Calculated properties

At the RPBE level, Cu on the Al site at the coincidence interface between RhAl(110) and O-terminated α-quartz SiO2(0001) (one solute atom per 1.25 nm², matched at 10:6 surface cells, rotated by 0°, SiO2 strained by 0.9% and -1.1%) (remark: not checked against measurements; an idealized interface, with no sites tried inside the SiO2; the partner has distorted) shows a segregation energy at the most stable site, relative to a substitutional site in bulk RhAl (negative = favorable segregation) of 0.71 eV.